LiSi$_7$B$_6$ [Cmce], compare: mixture by LDA against the same mixture relaxed again → energy in LDA above the mixture of its competing phases 50 meV per atom
YTaPt$_2$Sn$_2$ [I$\bar{4}$2d], compare: mixture by LDA against the same mixture relaxed again → energy in LDA above the mixture of its competing phases -47 meV per atom
LiMgGa$_{10}$O$_{16}$ [C222$_1$], compare: mixture by LDA against the same mixture relaxed again → energy in LDA above the mixture of its competing phases 31 meV per atom
Pd$_8$Ge [Cmmm], compare: mixture by LDA against the same mixture relaxed again → energy in LDA above the mixture of its competing phases 40 meV per atom
ZnMn$_4$N$_5$ [I4/m], compare: mixture by LDA against the same mixture relaxed again → energy in LDA above the mixture of its competing phases 67 meV per atom
Mg$_4$W$_3$Mo$_3$O$_{16}$ [P3m1], compare: mixture by LDA against the same mixture relaxed again → energy in LDA above the mixture of its competing phases -16 meV per atom
IrOs$_2$Te$_6$ [Pnma], compare: mixture by LDA against the same mixture relaxed again → energy in LDA above the mixture of its competing phases 17 meV per atom
L11 CoPt [R-3m], compare: mixture by LDA against the same mixture relaxed again → energy in LDA above the mixture of its competing phases 82 meV per atom